Formula; Space group; Method; E_f [eV atom⁻¹]
PbHg2Te3; P-3m1, trigonal; MACE-MPA-0 (machine-learned potential); -0.1